Computed values

Formula	Symmetry	Functional	Formation energy from the elements [eV per atom]
Hg3Zn3SeTe5	No. 156	r2SCAN	-0.4